## amorphous In-Ga-Zn-O (In:Ga:Zn = 1:4:1), H atom (neighbours Ga at 1.57 Å (which has 3 O), Zn at 1.66 Å (4 O); nearest O at 2.24 and 2.65 Å) at an O vacancy holding one H (charge 0; as H on metal; the missing O was bonded to 1 In, 2 Ga and 1 Zn; nearest metals Ga at 1.8 Å, Zn at 2.1 Å, In at 2.3 Å, Ga at 2.5 Å and Ga at 3.5 Å)
HSE06 on r2SCAN geometries results
remark: not checked against measurements; a learned potential made the glass; it may ionize in a larger cell; this form is never the stable one in HSE06
one-third of the trace of the ¹H hyperfine tensor: 8 MHz
smallest-magnitude principal value of the ¹H hyperfine tensor: 6.4 MHz
¹H A-tensor principal value (middle by absolute value): 6.5 MHz
¹H HFCC (largest-magnitude principal component): 11.0 MHz

## Ge(111), with one H on each top Ge atom, etch step (*Ge)3GeH + H2O(g) → (*Ge)3Ge(OH) + H2(g) (H2O replacing H), 1.25 nm² cell
HSE06-D3(BJ)//r2SCAN+rVV10 results
remark: not checked against measurements
binding energy of the reactant to the surface (negative if bound): -0.13 eV
energy of the separated products relative to the separated reactants: 0.11 eV
ΔE (separated reactants → adsorbed products): 0.04 eV
desorption energy E_des of the volatile product: 0.07 eV

## unsupported 6-cation-layer slab model of the rutile (P42/mnm) TiO2 (100) surface, lateral cell dimensions optimized, as-cut areas used, no adsorbates
LDA on r2SCAN+rVV10 geometries results
remark: not checked against measurements
E_surf (mean of both faces): 1.0 J/m^2
magnitude of the vacuum potential step across the slab: 0.01 eV

## bare β-Ga2O3 (010) surface, surface Ga atom (bonded to 3 O, and to O of the adsorbate; 0.1 Å below the adsorbate-free surface's top heavy atom; Ga-O 1.81 to 1.87 Å, Ga-adsorbate O 1.87 Å) beside reacted acetic acid (split into C2H3O2 (on Ga) and H (on O)), areal coverage of 0.73 per square nanometer
r2SCAN ΔSCF on r2SCAN+rVV10 geometries results
remark: its lab check passed, but had no case like this; the surface is metastable, as it has a lower form; its calibration, in a metal, may not carry over; other products may be lower
Ga 2p3/2 BE (vs. E_vac of the adsorbate-free surface, one-point calibration to experiment): 1123.86 eV

## gas-phase dissociation ZnMe(tBu)⁺ → Zn(tBu) + CH3⁺
ωB97M-V//ωB97X-D3(BJ) results
remark: not checked against measurements
ΔE_diss(0 K): 4.98 eV

## monoclinic HfO2, interstitial hafnium, lowest-energy configuration for each charge state
hybrid DFT (HSE06) results
remark: a doubtful state; not checked against measurements
(+4/+3) CTL above the VBM: 3.26 eV
rate of change with pressure of E_T − E_V for the (+4/+3) level: -15 meV/GPa
d[E_C − ε(+4/+3)]/dP: 16 meV/GPa

## the reaction CH2CC* → CHCC* + H* on Ru(0001)
RPBE//rev-vdW-DF2 results
E_a from the adsorbed reactant: 0.80 eV

## O interstitial in amorphous Ga-Zn-O (Ga:Zn = 1:5), at a site where it relaxes in charge state 0 to a peroxide ion, with O–Zn bonds of 1.90 and 1.97 Å on one O and 2.07 and 2.08 Å on the other
HSE06 (relaxed in HSE06) results
remark: a learned potential made the glass; not checked against measurements, and a related check on crystals missed; one site in one model
(0/-1) CTL below the CBM: 0.51 eV
(-1/-2) CTL below the CBM: 1.74 eV
(0/-2) CTL above the VBM: 1.39 eV
acceptor ionization energy (0/-1): 2.01 eV
(-1/-2) CTL above the VBM: 0.77 eV

## non-crystalline Ga-Zn oxide of metal composition Ga:Zn = 1:1, O atom (bonded to 2 Ga; to 2 Ga and 1 Zn without the defect; 2.91 Å from the defect) at an O vacancy (charge +2; the missing O was bonded to 2 Ga and 2 Zn; nearest metals Ga at 2.5 Å, Zn at 2.6 Å, Zn at 3.0 Å, Ga at 3.1 Å and Zn at 3.1 Å)
DFT (r2SCAN) results
remark: not checked against measurements; a learned potential made the glass; without the cell's charged background, about 0.2 eV higher per unit of positive charge; with the core hole its sign may differ
initial-state oxygen 1s core-electron binding energy minus its mean value in the film without defects: -0.25 eV
initial-state O 1s core-level shift (CLS) from the same atom's binding energy in the pristine structure: -0.03 eV

## zinc blende Si0.5Ge0.5, boron interstitial defect, ordered alloy, charge state +1, C_3v symmetry
RPBE at r2SCAN's lattice results
remark: the structure may be metastable in r2SCAN; further local modes may be missing
B–Si bond length at the defect (64-site supercell, single k-point): 2.042 Å

## gaseous SiCl3I, name: trichloroiodosilane
ωB97X-D3(BJ) results
charge on the Si atom from Hirshfeld population analysis (HPA): 0.29 e
Hirshfeld charge on each Cl atom: -0.09 e
charge on the I atom from Hirshfeld population analysis (HPA): -0.03 e

## OH- and H-passivated Si(100)-2×1 (one of each per dimer, OH lining one side of the row and H the other), C atom (in C5H9N2, which has no bond to the surface; bonded to H and 2 N) of reacted 1,3-dimethylimidazol-2-ylidene (turned into C5H9N2 (with H from the slab, with no bond to the surface)), areal coverage of 0.85 per square nanometer
HSE06 ΔSCF on r2SCAN+rVV10 geometries results
remark: not checked against measurements; other products may be lower; less sure, as electrons probably drifted into a level that the hole pulls down
core-level C 1s binding-energy shift (relative to C bonded to 2 N in gaseous IMe): 1.84 eV

## oxygen vacancy near the a-Hf0.5Zr0.5O2/a-SiO2 interface, within a-SiO2, 3.1 Å beyond interface 1, first shell of 2 Si
hybrid DFT (HSE06) results
remark: one site in one model
net magnetic moment (spin only) in charge state +2: 0.00 μB
shortest distance between Si atoms on opposite sides of the vacancy, charge state +2: 3.91 Å

## molybdenum (110) surface with adsorbed AlCl, slab cell with a surface area of 1.12 nm²
RPBE//rev-vdW-DF2 results
remark: not checked against measurements
average adsorption energy per adsorbate at a coverage of 0.9 nm⁻² (negative if bound): -2.40 eV
average adsorption energy per adsorbate at a coverage of 7.1 nm⁻² (negative if bound): -2.43 eV
average adsorption energy per adsorbate at a coverage of 8.9 nm⁻² (negative if bound): -2.40 eV
average adsorption energy per adsorbate at a coverage of 10.7 nm⁻² (negative if bound): -2.21 eV
average adsorption energy per adsorbate at a coverage of 11.6 nm⁻² (negative if bound): -1.92 eV
average adsorption energy per adsorbate at a coverage of 12.5 nm⁻² (negative if bound): -1.70 eV

## gaseous TiF2(NMe2)2, name: bis(dimethylamido)difluorotitanium
ωB97M-V//ωB97X-D3(BJ) results
energy change on structural relaxation of the cation after vertical ionization: -0.72 eV

## α-cristobalite SiO2(101) with 4.9 F atoms per nm², ligand transfer F* + AlCl(CH3)2 → Cl* + AlF(CH3)2, which hands Cl to a top Si atom (originally bonded to 3 O and 1 F), 1.63 nm² slab cell
rev-vdW-DF2//r2SCAN+rVV10 results
remark: r2SCAN+rVV10 missed its lab check on barriers; a higher saddle may lie on the way; the saddle covers only part of the step
activation energy from the adsorbed state: 0.70 eV
saddle-point energy relative to the separated reactants: 0.25 eV
overall activation energy with desorption included, taken as the largest climb from any state to a later one: 0.70 eV